Computed values

Q: What does r²SCAN give for Co5Pt2 (space group C2/m)?
A: The number of 3d electrons per cobalt atom in filled states is 7.7, the centre of gravity of the occupied Co 3d states with respect to the Fermi energy is -2.76 eV, the number of 5d electrons per platinum atom in filled states is 9.0 and the centre of gravity of the occupied Pt 5d states with respect to the Fermi energy is -4.09 eV.

Q: What does r²SCAN give for La4TaN5 (space group I4)?
A: The number of 5d electrons per lanthanum atom in filled states is 1.6, the centre of gravity of the occupied La 5d states with respect to the Fermi energy is -2.99 eV, the number of 4f electrons per lanthanum atom in filled states is 0.2, the centre of gravity of the occupied La 4f states with respect to the Fermi energy is -2.73 eV, the number of 5d electrons per tantalum atom in filled states is 2.7 and the centre of gravity of the occupied Ta 5d states with respect to the Fermi energy is -4.33 eV.

Task: estimate the r²SCAN result for Rb3LiPtO4 (space group C2/c).
Answer: number of 4p electrons per rubidium atom in filled states 5.9, barycentre of the filled part of the Rb 4p band referenced to the valence band edge Ev -10.95 eV, number of 5d electrons per platinum atom in filled states 7.7, barycentre of the filled part of the Pt 5d band referenced to the valence band edge Ev -4.23 eV, number of 2p electrons per oxygen atom in filled states 5.1 and barycentre of the filled part of the O 2p band referenced to the valence band edge Ev -2.70 eV

Q: What does r²SCAN give for Cr5Ga (space group Cmmm)?
A: The number of 3d electrons per chromium atom in filled states is 5.0, the centre of gravity of the occupied Cr 3d states with respect to the Fermi energy is -2.54 eV, the number of 4s electrons per gallium atom in filled states is 1.1, the centre of gravity of the occupied Ga 4s states with respect to the Fermi energy is -7.58 eV, the number of 4p electrons per gallium atom in filled states is 2.6 and the centre of gravity of the occupied Ga 4p states with respect to the Fermi energy is -3.63 eV.

Task: estimate the r2SCAN+U result for K2CdNiF6 (space group Fm-3m).
Answer: number of 2p electrons per fluorine atom in filled states 5.8 and barycentre of the filled part of the F 2p band referenced to the valence band edge Ev -2.90 eV

Q: What does r2SCAN+U give for K2Cu3ZrF12 (space group C2)?
A: The number of 3p electrons per potassium atom in filled states is 6.0, the barycentre of the filled part of the K 3p band referenced to the valence band edge Ev is -11.34 eV, the number of 3d electrons per copper atom in filled states is 9.1, the barycentre of the filled part of the Cu 3d band referenced to the valence band edge Ev is -2.42 eV, the number of 4d electrons per zirconium atom in filled states is 1.5 and the barycentre of the filled part of the Zr 4d band referenced to the valence band edge Ev is -3.84 eV.

Q: What does r²SCAN give for Y4Pd12In (space group Im-3m)?
A: The number of 5p electrons per indium atom in filled states is 2.2 and the centre of gravity of the occupied In 5p states with respect to the Fermi energy is -3.30 eV.

Task: estimate the r2SCAN+rVV10 result for C14H13BrCl2N2O2PtS (space group P-1).
Answer: number of 2p electrons per carbon atom in filled states 2.7, barycentre of the filled part of the C 2p band referenced to the valence band edge Ev -5.33 eV, number of 2p electrons per oxygen atom in filled states 4.5, barycentre of the filled part of the O 2p band referenced to the valence band edge Ev -4.74 eV, number of 3p electrons per sulfur atom in filled states 2.4 and barycentre of the filled part of the S 3p band referenced to the valence band edge Ev -6.50 eV

Task: estimate the r²SCAN result for Sn4O(PO4)2 (space group P21/c).
Answer: number of 2p electrons per oxygen atom in filled states 5.0 and barycentre of the filled part of the O 2p band referenced to the valence band edge Ev -4.05 eV

Task: estimate the r2SCAN+rVV10 result for C12H14Cl2N2 (space group Pnnm).
Answer: number of 2p electrons per carbon atom in filled states 2.8, barycentre of the filled part of the C 2p band referenced to the valence band edge Ev -5.19 eV, number of 1s electrons per hydrogen atom in filled states 0.7, barycentre of the filled part of the H 1s band referenced to the valence band edge Ev -5.67 eV, number of 2p electrons per nitrogen atom in filled states 2.7 and barycentre of the filled part of the N 2p band referenced to the valence band edge Ev -6.13 eV

Q: What does r2SCAN+rVV10 give for Rb4AgCl6 (space group P4/mnc)?
A: The number of 4p electrons per rubidium atom in filled states is 6.0, the barycentre of the filled part of the Rb 4p band referenced to the valence band edge Ev is -9.07 eV, the number of 4d electrons per silver atom in filled states is 9.5, the barycentre of the filled part of the Ag 4d band referenced to the valence band edge Ev is -2.99 eV, the number of 3p electrons per chlorine atom in filled states is 5.7 and the barycentre of the filled part of the Cl 3p band referenced to the valence band edge Ev is -1.51 eV.

Task: estimate the r²SCAN result for MnIr3Al2 (space group P4/mmm).
Answer: number of 3d electrons per manganese atom in filled states 5.5, centre of gravity of the occupied Mn 3d states with respect to the Fermi energy -2.82 eV, number of 5d electrons per iridium atom in filled states 8.2, centre of gravity of the occupied Ir 5d states with respect to the Fermi energy -3.41 eV, number of 3p electrons per aluminum atom in filled states 2.2 and centre of gravity of the occupied Al 3p states with respect to the Fermi energy -4.99 eV

Task: estimate the r²SCAN result for ZnGa2O4 (space group Imma).
Answer: number of 2p electrons per oxygen atom in filled states 5.1 and barycentre of the filled part of the O 2p band referenced to the valence band edge Ev -3.17 eV

Task: estimate the r²SCAN result for SrMg3SiN4 (space group I41/a).
Answer: number of 3p electrons per silicon atom in filled states 1.1, barycentre of the filled part of the Si 3p band referenced to the valence band edge Ev -3.73 eV, number of 2p electrons per nitrogen atom in filled states 4.9 and barycentre of the filled part of the N 2p band referenced to the valence band edge Ev -2.04 eV

Task: estimate the r2SCAN+rVV10 result for K3In2Sb3 (space group Cmcm).
Answer: number of 3p electrons per potassium atom in filled states 6.0, barycentre of the filled part of the K 3p band referenced to the valence band edge Ev -15.00 eV, number of 5s electrons per indium atom in filled states 1.2, barycentre of the filled part of the In 5s band referenced to the valence band edge Ev -5.89 eV, number of 5p electrons per indium atom in filled states 1.9 and number of 5s electrons per antimony atom in filled states 1.6

Task: estimate the r²SCAN result for ThRh2Si2 (space group I4/mmm).
Answer: number of 3p electrons per silicon atom in filled states 2.7 and centre of gravity of the occupied Si 3p states with respect to the Fermi energy -3.90 eV